Relaxed structures from a DFT study of Be on Si's site next to N on C's site in SiC (P63mc)

They can include metastable forms and reference structures, such as a clean host or a free molecule. Learned potentials proposed many of the starting structures, and made any amorphous part.

A periodic cell (BeC199NSi199, net moment 1 μB), relaxed in HSE06:
400
Lattice="15.3642 0 0 -7.6821 13.3058 0 0 0 20.1129" pbc="T T T"
Si 0 0.002 0.002
Si 3.072 0.001 0.002
Si 6.145 0 0
Si 9.218 0 0
Si 12.291 0.001 0.002
Si -1.536 2.661 0.002
Si 1.536 2.661 0.002
Si 4.608 2.661 0.001
Si 7.682 2.661 0
Si 10.755 2.661 0.001
Si -3.073 5.322 0
Si 0 5.321 0
Si 3.073 5.322 0
Si 6.145 5.322 0
Si 9.218 5.322 0
Si -4.61 7.984 -0.001
Si 4.609 7.984 -0.001
Si 7.682 7.984 0
Si -6.146 10.646 0
Si -3.073 10.645 0
Si 0 10.645 -0.001
Si 3.073 10.645 0
Si 6.145 10.646 0
C 0 0.003 1.888
C 3.072 0.002 1.887
C 6.145 0 1.886
C 9.218 0 1.886
C 12.292 0.002 1.887
C -1.536 2.661 1.885
C 1.536 2.661 1.885
C 4.608 2.661 1.887
C 7.682 2.661 1.886
C 10.756 2.661 1.887
C -3.073 5.322 1.885
C 0 5.321 1.885
C 3.073 5.322 1.885
C 6.146 5.323 1.885
C 9.218 5.323 1.885
C -4.61 7.984 1.885
C -1.538 7.984 1.884
C 1.537 7.984 1.884
C 4.609 7.984 1.885
C 7.682 7.984 1.885
C -6.146 10.646 1.886
C -3.073 10.646 1.886
C 0 10.645 1.886
C 3.073 10.646 1.886
C 6.146 10.646 1.886
Si 0 1.778 2.525
Si 3.07 1.777 2.522
Si 6.144 1.775 2.516
Si 9.219 1.775 2.516
Si 12.294 1.777 2.522
Si -1.538 4.433 2.516
Si 1.537 4.433 2.516
Si 4.609 4.435 2.515
Si 7.682 4.435 2.515
Si 10.755 4.435 2.515
Si -3.074 7.096 2.513
Si 0 7.097 2.508
Si 3.073 7.096 2.513
Si 6.146 7.097 2.514
Si 9.218 7.097 2.514
Si -4.61 9.759 2.514
Si -1.537 9.758 2.514
Si 1.537 9.758 2.514
Si 4.61 9.759 2.514
Si 7.682 9.759 2.515
Si -6.147 12.421 2.517
Si -3.074 12.42 2.516
Si 0 12.419 2.515
Si 3.074 12.42 2.516
Si 6.146 12.421 2.517
C 0 1.779 4.413
C 3.067 1.78 4.411
C 6.145 1.775 4.408
C 9.219 1.775 4.408
C 12.297 1.78 4.411
C -1.539 4.434 4.405
C 1.539 4.434 4.405
C 4.609 4.436 4.407
C 7.682 4.436 4.406
C 10.754 4.436 4.407
C -3.074 7.097 4.406
C 0 7.102 4.4
C 3.074 7.097 4.406
C 6.146 7.097 4.406
C 9.218 7.097 4.406
C -4.611 9.759 4.407
C -1.537 9.757 4.407
C 1.537 9.757 4.407
C 4.61 9.759 4.407
C 7.682 9.759 4.406
C -6.147 12.421 4.408
C -3.075 12.42 4.408
C 0 12.418 4.408
C 3.074 12.42 4.408
C 6.146 12.421 4.408
Si 0 0.008 5.03
Si 3.07 0.007 5.03
Si 6.144 0.001 5.028
Si 9.219 0.001 5.028
Si 12.294 0.007 5.03
Si 4.605 2.661 5.032
Si 7.682 2.661 5.029
Si 10.759 2.661 5.032
Si -3.073 5.321 5.026
Si 0 5.311 5.01
Si 3.072 5.321 5.026
Si 6.145 5.322 5.027
Si 9.218 5.322 5.027
Si -4.611 7.984 5.026
Si -1.538 7.981 5.025
Si 1.537 7.981 5.025
Si 4.61 7.984 5.026
Si 7.682 7.985 5.027
Si -6.147 10.648 5.027
Si -3.075 10.646 5.027
Si 0 10.644 5.027
Si 3.074 10.646 5.027
Si 6.146 10.648 5.027
Si -1.526 2.668 5.069
Si 1.525 2.668 5.069
C 0 0.007 6.915
C 3.07 0.004 6.917
C 6.145 0 6.915
C 9.219 0 6.915
C 12.294 0.004 6.917
C -1.531 2.684 6.934
C 1.531 2.684 6.934
C 4.611 2.666 6.918
C 7.682 2.662 6.916
C 10.753 2.666 6.919
C 3.083 5.321 6.913
C 6.148 5.323 6.914
C 9.216 5.323 6.914
C 12.281 5.32 6.913
C 0 5.439 6.868
C -1.539 7.983 6.914
C 1.539 7.983 6.914
C 4.612 7.984 6.914
C 7.682 7.985 6.914
C 10.752 7.984 6.914
C -6.148 10.647 6.914
C -3.074 10.645 6.914
C 0 10.641 6.915
C 3.074 10.645 6.914
C 6.147 10.647 6.914
Si 1.528 0.92 7.533
Si 4.607 0.891 7.539
Si 7.682 0.888 7.541
Si 10.757 0.891 7.539
Si 13.836 0.92 7.533
Si 3.05 3.539 7.535
Si 6.144 3.548 7.541
Si 9.22 3.548 7.541
Si 12.314 3.539 7.535
Si -1.557 6.193 7.544
Si 1.556 6.193 7.544
Si 4.613 6.208 7.54
Si 7.682 6.21 7.541
Si 10.751 6.208 7.54
Si -3.08 8.87 7.543
Si 0 8.866 7.542
Si 3.079 8.87 7.543
Si 6.147 8.873 7.541
Si 9.217 8.873 7.541
Si -4.614 11.537 7.541
Si -1.537 11.532 7.541
Si 1.537 11.532 7.541
Si 4.614 11.537 7.541
Si 7.682 11.541 7.54
Be 0 3.362 7.611
C 1.521 0.905 9.433
C 4.606 0.889 9.434
C 7.682 0.887 9.434
C 10.757 0.889 9.434
C 13.842 0.905 9.433
C 6.14 3.549 9.435
C 9.223 3.549 9.435
C 3.052 3.552 9.436
C 12.312 3.552 9.436
C -1.53 6.181 9.433
C 1.53 6.181 9.433
C 4.609 6.208 9.435
C 7.682 6.21 9.435
C 10.755 6.208 9.435
C -3.071 8.864 9.434
C 0 8.863 9.434
C 3.071 8.864 9.434
C 6.145 8.871 9.434
C 9.218 8.871 9.434
C -4.613 11.536 9.434
C -1.537 11.53 9.434
C 1.536 11.53 9.434
C 4.612 11.536 9.434
C 7.682 11.535 9.434
N 0 3.539 9.486
Si 0 5.296 10.044
Si 0 0 10.056
Si 3.068 0.008 10.053
Si 6.144 0 10.054
Si 9.22 0 10.054
Si 12.296 0.008 10.053
Si -1.526 2.668 10.05
Si 1.525 2.668 10.05
Si 4.601 2.661 10.054
Si 7.682 2.661 10.055
Si 10.763 2.661 10.054
Si 3.078 5.319 10.059
Si 6.146 5.322 10.056
Si 9.218 5.322 10.056
Si 12.285 5.319 10.059
Si -1.533 7.973 10.054
Si 1.532 7.973 10.054
Si 4.611 7.982 10.056
Si 7.682 7.984 10.055
Si 10.753 7.982 10.056
Si -6.147 10.646 10.055
Si -3.074 10.644 10.054
Si 0 10.642 10.054
Si 3.073 10.644 10.054
Si 6.146 10.646 10.055
C 0 0 11.942
C 3.07 0.001 11.94
C 6.145 -0.001 11.94
C 9.219 -0.001 11.94
C 12.293 0.001 11.94
C -1.528 2.665 11.931
C 1.528 2.665 11.931
C 4.607 2.662 11.941
C 7.682 2.661 11.941
C 10.757 2.662 11.941
C 0 5.309 11.926
C 3.074 5.322 11.943
C 6.146 5.322 11.942
C 9.218 5.322 11.942
C 12.29 5.322 11.943
C -4.61 7.983 11.942
C -1.537 7.978 11.939
C 1.536 7.978 11.939
C 4.61 7.983 11.942
C 7.682 7.983 11.942
C -6.146 10.645 11.942
C -3.074 10.643 11.94
C 0 10.642 11.94
C 3.073 10.643 11.94
C 6.146 10.645 11.942
Si 0 1.771 12.572
Si 3.071 1.775 12.566
Si 6.145 1.773 12.569
Si 9.219 1.773 12.569
Si 12.293 1.775 12.566
Si -1.539 4.435 12.571
Si 1.539 4.435 12.571
Si 4.611 4.435 12.572
Si 7.682 4.435 12.571
Si 10.753 4.435 12.572
Si -3.075 7.096 12.571
Si 0 7.091 12.563
Si 3.075 7.096 12.571
Si 6.146 7.096 12.571
Si 9.218 7.096 12.571
Si -4.61 9.757 12.57
Si -1.537 9.756 12.568
Si 1.536 9.756 12.568
Si 4.61 9.757 12.57
Si 7.682 9.757 12.571
Si -6.146 12.418 12.571
Si -3.074 12.419 12.569
Si 0 12.418 12.569
Si 3.073 12.419 12.569
Si 6.146 12.418 12.571
C 0 1.774 14.461
C 3.07 1.775 14.458
C 6.145 1.774 14.461
C 9.219 1.774 14.461
C 12.294 1.775 14.458
C -1.536 4.435 14.461
C 1.536 4.435 14.461
C 4.609 4.435 14.463
C 7.682 4.435 14.463
C 10.754 4.435 14.463
C -3.074 7.096 14.462
C 0 7.092 14.456
C 3.073 7.096 14.462
C 6.146 7.096 14.463
C 9.218 7.096 14.463
C -4.61 9.757 14.462
C -1.537 9.756 14.46
C 1.536 9.756 14.46
C 4.609 9.757 14.462
C 7.682 9.757 14.463
C -6.146 12.418 14.462
C -3.074 12.419 14.461
C 0 12.418 14.461
C 3.073 12.419 14.461
C 6.146 12.418 14.462
Si 0 -0.001 15.084
Si 3.072 0 15.083
Si 6.145 -0.001 15.083
Si 9.218 -0.001 15.083
Si 12.292 0 15.083
Si -1.536 2.661 15.084
Si 1.536 2.661 15.084
Si 4.609 2.661 15.083
Si 7.682 2.661 15.084
Si 10.755 2.661 15.083
Si -3.074 5.322 15.084
Si 0 5.321 15.084
Si 3.073 5.322 15.084
Si 6.146 5.322 15.085
Si 9.218 5.322 15.085
Si -4.61 7.983 15.084
Si -1.537 7.982 15.082
Si 1.536 7.982 15.082
Si 4.61 7.983 15.084
Si 7.682 7.983 15.085
Si -6.146 10.644 15.084
Si -3.073 10.644 15.083
Si 0 10.644 15.082
Si 3.073 10.644 15.083
Si 6.146 10.644 15.084
C 0 0 16.97
C 3.073 0.001 16.969
C 6.145 0 16.969
C 9.218 0 16.969
C 12.291 0.001 16.969
C -1.537 2.661 16.969
C 1.536 2.661 16.969
C 4.609 2.661 16.969
C 7.682 2.661 16.97
C 10.755 2.661 16.969
C -3.073 5.322 16.969
C 0 5.322 16.969
C 3.072 5.322 16.969
C 6.145 5.322 16.97
C 9.218 5.322 16.97
C -4.61 7.983 16.97
C -1.536 7.983 16.968
C 1.536 7.983 16.968
C 4.609 7.983 16.97
C 7.682 7.984 16.97
C -6.146 10.645 16.97
C -3.073 10.645 16.969
C 0 10.644 16.968
C 3.072 10.645 16.969
C 6.145 10.645 16.97
Si 1.536 0.887 17.6
Si 4.609 0.887 17.599
Si 7.682 0.887 17.599
Si 10.755 0.887 17.599
Si 13.827 0.887 17.6
Si 0 3.548 17.6
Si 3.073 3.548 17.6
Si 6.145 3.548 17.599
Si 9.218 3.548 17.599
Si 12.291 3.548 17.6
Si -1.537 6.209 17.599
Si 1.536 6.209 17.599
Si 4.609 6.209 17.599
Si 7.682 6.209 17.6
Si 10.755 6.209 17.599
Si -3.073 8.871 17.598
Si 0 8.87 17.598
Si 3.072 8.871 17.598
Si 6.145 8.871 17.6
Si 9.218 8.871 17.6
Si -4.609 11.532 17.599
Si -1.537 11.532 17.599
Si 1.536 11.532 17.599
Si 4.609 11.532 17.599
Si 7.682 11.532 17.6
C 1.536 0.887 19.491
C 4.609 0.887 19.491
C 7.682 0.887 19.491
C 10.755 0.887 19.491
C 13.828 0.887 19.491
C 0 3.548 19.49
C 3.072 3.548 19.491
C 6.145 3.548 19.491
C 9.219 3.548 19.491
C 12.291 3.548 19.491
C -1.537 6.209 19.49
C 1.536 6.209 19.49
C 4.609 6.21 19.49
C 7.682 6.21 19.491
C 10.755 6.21 19.49
C -3.073 8.871 19.49
C 0 8.871 19.49
C 3.073 8.871 19.49
C 6.145 8.871 19.491
C 9.218 8.871 19.491
C -4.609 11.533 19.491
C -1.537 11.532 19.49
C 1.536 11.532 19.49
C 4.609 11.533 19.491
C 7.682 11.533 19.491
Si -1.537 7.984 20.111
Si 1.537 7.984 20.111

A periodic cell (BeC199NSi199, charge -1), relaxed in HSE06:
400
Lattice="15.3642 0 0 -7.6821 13.3058 0 0 0 20.1129" pbc="T T T"
Si 0 0.002 0.003
Si 3.072 0.001 0.002
Si 6.145 0 0.001
Si 9.219 0 0.001
Si 12.292 0.001 0.002
Si -1.536 2.662 0.005
Si 1.535 2.662 0.005
Si 4.608 2.662 0.002
Si 7.682 2.661 0.001
Si 10.756 2.662 0.002
Si -3.072 5.322 0.003
Si 0 5.322 0.005
Si 3.071 5.322 0.003
Si 6.145 5.322 0.001
Si 9.219 5.322 0.001
Si -4.609 7.983 0.001
Si -1.536 7.983 0.002
Si 1.536 7.983 0.002
Si 4.609 7.983 0.001
Si 7.682 7.984 0
Si -6.146 10.645 0.001
Si -3.073 10.645 0.001
Si 0 10.644 0.001
Si 3.073 10.645 0.001
Si 6.145 10.645 0.001
C 0 0.002 1.886
C 3.072 0.001 1.885
C 6.145 0 1.885
C 9.219 0 1.885
C 12.291 0.001 1.885
C -1.536 2.662 1.886
C 1.535 2.662 1.886
C 4.609 2.661 1.885
C 7.682 2.661 1.885
C 10.755 2.661 1.885
C -3.072 5.322 1.886
C 0 5.322 1.886
C 3.071 5.322 1.886
C 6.145 5.322 1.885
C 9.219 5.322 1.885
C -4.609 7.984 1.885
C -1.536 7.983 1.885
C 1.536 7.983 1.885
C 4.609 7.984 1.885
C 7.682 7.984 1.885
C -6.146 10.645 1.885
C -3.073 10.645 1.885
C 0 10.645 1.885
C 3.073 10.645 1.885
C 6.145 10.645 1.885
Si 0 1.778 2.528
Si 3.07 1.776 2.523
Si 6.144 1.775 2.517
Si 9.22 1.775 2.517
Si 12.294 1.776 2.523
Si -1.534 4.434 2.528
Si 1.533 4.434 2.528
Si 4.607 4.435 2.518
Si 7.682 4.435 2.516
Si 10.757 4.435 2.518
Si -3.072 7.095 2.518
Si 0 7.093 2.523
Si 3.071 7.095 2.518
Si 6.145 7.096 2.516
Si 9.219 7.096 2.516
Si -4.609 9.758 2.516
Si -1.537 9.756 2.517
Si 1.536 9.756 2.517
Si 4.609 9.758 2.516
Si 7.682 9.759 2.516
Si -6.147 12.421 2.518
Si -3.075 12.42 2.517
Si 0 12.419 2.516
Si 3.074 12.42 2.517
Si 6.146 12.421 2.518
C 0 1.776 4.411
C 3.07 1.776 4.406
C 6.145 1.775 4.408
C 9.219 1.775 4.408
C 12.294 1.776 4.406
C -1.535 4.434 4.411
C 1.534 4.434 4.411
C 4.609 4.436 4.407
C 7.682 4.436 4.407
C 10.755 4.436 4.407
C -3.073 7.096 4.407
C 0 7.094 4.406
C 3.073 7.096 4.407
C 6.146 7.097 4.406
C 9.218 7.097 4.406
C -4.61 9.758 4.407
C -1.537 9.757 4.408
C 1.537 9.757 4.408
C 4.61 9.758 4.407
C 7.682 9.758 4.406
C -6.146 12.419 4.407
C -3.074 12.419 4.408
C 0 12.419 4.407
C 3.074 12.419 4.408
C 6.146 12.419 4.407
Si 0 0.009 5.033
Si 3.07 0.006 5.033
Si 6.144 0.001 5.029
Si 9.22 0.001 5.029
Si 12.294 0.006 5.033
Si 4.603 2.66 5.033
Si 7.682 2.661 5.03
Si 10.761 2.66 5.033
Si -3.066 5.318 5.033
Si 3.065 5.318 5.033
Si 6.143 5.321 5.029
Si 9.221 5.321 5.029
Si -4.607 7.982 5.029
Si -1.533 7.979 5.033
Si 1.532 7.979 5.033
Si 4.607 7.982 5.029
Si 7.682 7.984 5.028
Si -6.146 10.648 5.029
Si -3.073 10.645 5.03
Si 0 10.643 5.029
Si 3.073 10.645 5.03
Si 6.146 10.648 5.029
Si -1.528 2.666 5.075
Si 1.528 2.666 5.075
Si 0 5.313 5.075
C 0 0.001 6.914
C 6.145 0.001 6.915
C 9.219 0.001 6.915
C -1.535 2.662 6.925
C 1.535 2.662 6.925
C 4.61 2.666 6.919
C 7.682 2.664 6.916
C 10.754 2.666 6.919
C -3.073 5.322 6.914
C 0 5.321 6.925
C 3.072 5.322 6.914
C 6.145 5.324 6.915
C 9.218 5.324 6.915
C -4.61 7.983 6.915
C -1.541 7.982 6.919
C 1.541 7.982 6.919
C 4.61 7.983 6.915
C 7.682 7.984 6.914
C -6.147 10.644 6.915
C -3.075 10.644 6.916
C 0 10.644 6.915
C 3.075 10.644 6.916
C 6.147 10.645 6.915
C -4.613 13.303 6.919
C 4.613 13.303 6.919
Be 0 3.548 7.448
Si 1.526 0.928 7.525
Si 4.602 0.891 7.537
Si 7.682 0.888 7.54
Si 10.762 0.891 7.537
Si 13.838 0.928 7.525
Si 3.033 3.537 7.525
Si 6.14 3.548 7.539
Si 9.224 3.548 7.539
Si 12.331 3.537 7.525
Si -1.507 6.181 7.525
Si 1.506 6.181 7.525
Si 4.601 6.205 7.538
Si 7.682 6.209 7.54
Si 10.763 6.205 7.538
Si -3.07 8.867 7.539
Si 0 8.863 7.537
Si 3.07 8.867 7.539
Si 6.145 8.871 7.54
Si 9.219 8.871 7.54
Si -4.611 11.537 7.539
Si -1.538 11.531 7.54
Si 1.537 11.531 7.54
Si 4.611 11.537 7.539
Si 7.682 11.542 7.538
C 1.52 0.908 9.432
C 4.605 0.89 9.433
C 7.682 0.888 9.434
C 10.759 0.89 9.433
C 13.844 0.908 9.432
C 6.139 3.549 9.435
C 9.225 3.549 9.435
C 3.047 3.552 9.432
C 12.317 3.552 9.432
C -1.527 6.186 9.432
C 1.527 6.186 9.432
C 4.608 6.209 9.434
C 7.682 6.209 9.435
C 10.756 6.209 9.434
C -3.07 8.865 9.435
C 0 8.866 9.434
C 3.07 8.865 9.435
C 6.145 8.871 9.435
C 9.219 8.871 9.435
C -4.613 11.537 9.435
C -1.537 11.532 9.434
C 1.537 11.532 9.434
C 4.613 11.537 9.435
C 7.682 11.534 9.434
N 0 3.548 9.537
Si 0 0.004 10.05
Si 3.063 0.012 10.049
Si 12.301 0.012 10.049
Si -1.51 2.677 10.043
Si 1.51 2.677 10.043
Si 4.594 2.664 10.049
Si 10.77 2.664 10.049
Si -3.07 5.321 10.05
Si 0 5.293 10.043
Si 3.07 5.321 10.05
Si -1.531 7.97 10.049
Si 1.531 7.97 10.049
Si 6.143 0.002 10.051
Si 9.221 0.002 10.051
Si 7.682 2.663 10.052
Si 6.144 5.323 10.053
Si 9.22 5.323 10.053
Si -4.608 7.982 10.053
Si 4.608 7.982 10.053
Si 7.682 7.984 10.053
Si -6.147 10.647 10.053
Si -3.074 10.644 10.052
Si 0 10.642 10.051
Si 3.074 10.644 10.052
Si 6.147 10.647 10.053
C 0 0 11.941
C 3.071 0.002 11.939
C 6.145 0.001 11.94
C 9.219 0.001 11.94
C 12.294 0.002 11.939
C -1.531 2.665 11.934
C 1.531 2.665 11.934
C 4.607 2.662 11.94
C 7.682 2.662 11.941
C 10.758 2.662 11.939
C -3.073 5.323 11.941
C 0 5.316 11.934
C 3.073 5.323 11.941
C 6.146 5.323 11.942
C 9.219 5.323 11.942
C -4.609 7.983 11.942
C -1.536 7.981 11.939
C 1.536 7.981 11.94
C 4.609 7.984 11.942
C 7.682 7.984 11.942
C -6.146 10.645 11.942
C -3.073 10.645 11.941
C 0 10.644 11.94
C 3.073 10.645 11.941
C 6.146 10.645 11.942
Si 0 1.774 12.569
Si 3.069 1.776 12.564
Si 6.144 1.775 12.566
Si 9.22 1.775 12.566
Si 12.295 1.776 12.564
Si -1.537 4.436 12.569
Si 1.536 4.436 12.569
Si 4.608 4.436 12.568
Si 7.682 4.436 12.569
Si 10.756 4.436 12.568
Si -3.073 7.096 12.568
Si 0 7.093 12.564
Si 3.073 7.096 12.568
Si 6.145 7.097 12.569
Si 9.219 7.097 12.569
Si -4.61 9.758 12.568
Si -1.536 9.756 12.566
Si 1.536 9.756 12.566
Si 4.609 9.758 12.568
Si 7.682 9.758 12.569
Si -6.147 12.42 12.568
Si -3.075 12.42 12.566
Si 0 12.419 12.567
Si 3.074 12.42 12.566
Si 6.146 12.42 12.568
C 0 1.775 14.462
C 3.071 1.775 14.459
C 6.145 1.775 14.46
C 9.219 1.775 14.46
C 12.293 1.775 14.459
C -1.537 4.435 14.462
C 1.536 4.436 14.462
C 4.609 4.436 14.462
C 7.682 4.436 14.462
C 10.755 4.436 14.462
C -3.073 7.097 14.462
C 0 7.095 14.459
C 3.073 7.097 14.462
C 6.146 7.097 14.462
C 9.218 7.097 14.462
C -4.61 9.758 14.462
C -1.537 9.757 14.46
C 1.536 9.757 14.46
C 4.609 9.758 14.462
C 7.682 9.758 14.462
C -6.146 12.419 14.462
C -3.074 12.419 14.46
C 0 12.419 14.461
C 3.073 12.419 14.46
C 6.146 12.419 14.462
Si 0 0 15.083
Si 3.072 0.001 15.082
Si 6.145 0 15.082
Si 9.219 0 15.081
Si 12.292 0.001 15.082
Si -1.536 2.662 15.083
Si 1.536 2.662 15.083
Si 4.608 2.662 15.082
Si 7.682 2.661 15.082
Si 10.756 2.662 15.082
Si -3.073 5.323 15.083
Si 0 5.322 15.083
Si 3.073 5.323 15.083
Si 6.145 5.322 15.083
Si 9.219 5.322 15.083
Si -4.609 7.984 15.083
Si -1.536 7.983 15.082
Si 1.536 7.983 15.082
Si 4.609 7.984 15.083
Si 7.682 7.984 15.083
Si -6.146 10.645 15.083
Si -3.073 10.645 15.082
Si 0 10.645 15.082
Si 3.073 10.645 15.082
Si 6.145 10.645 15.083
C 0 0 16.969
C 3.073 0.001 16.968
C 6.145 0 16.968
C 9.218 0 16.968
C 12.291 0.001 16.968
C -1.537 2.661 16.969
C 1.536 2.661 16.969
C 4.609 2.661 16.968
C 7.682 2.661 16.968
C 10.755 2.661 16.968
C -3.073 5.322 16.969
C 0 5.322 16.969
C 3.073 5.323 16.969
C 6.145 5.323 16.969
C 9.218 5.323 16.969
C -4.609 7.984 16.969
C -1.536 7.983 16.968
C 1.536 7.983 16.968
C 4.609 7.984 16.969
C 7.682 7.984 16.969
C -6.146 10.645 16.969
C -3.073 10.645 16.968
C 0 10.645 16.968
C 3.073 10.645 16.968
C 6.146 10.645 16.969
Si 1.536 0.888 17.6
Si 4.609 0.887 17.599
Si 7.682 0.887 17.598
Si 10.755 0.887 17.599
Si 13.828 0.888 17.6
Si 0 3.548 17.6
Si 3.072 3.548 17.6
Si 6.145 3.548 17.599
Si 9.219 3.548 17.599
Si 12.292 3.548 17.6
Si -1.536 6.209 17.6
Si 1.536 6.209 17.6
Si 4.609 6.209 17.6
Si 7.682 6.209 17.599
Si 10.755 6.209 17.6
Si -3.073 8.871 17.599
Si 0 8.871 17.599
Si 3.072 8.871 17.599
Si 6.145 8.871 17.599
Si 9.219 8.871 17.599
Si -4.609 11.532 17.599
Si -1.537 11.532 17.599
Si 1.536 11.532 17.598
Si 4.609 11.532 17.599
Si 7.682 11.532 17.6
C 1.536 0.888 19.49
C 4.609 0.887 19.49
C 7.682 0.887 19.49
C 10.755 0.887 19.49
C 13.828 0.888 19.49
C 0 3.548 19.49
C 3.072 3.548 19.49
C 6.145 3.548 19.49
C 9.218 3.548 19.49
C 12.292 3.548 19.49
C -1.536 6.209 19.49
C 1.536 6.209 19.49
C 4.609 6.209 19.49
C 7.682 6.21 19.49
C 10.755 6.209 19.49
C -3.073 8.871 19.49
C 0 8.871 19.49
C 3.072 8.871 19.49
C 6.145 8.871 19.49
C 9.218 8.871 19.49
C -4.609 11.532 19.49
C -1.537 11.532 19.49
C 1.536 11.532 19.49
C 4.609 11.532 19.49
C 7.682 11.532 19.491
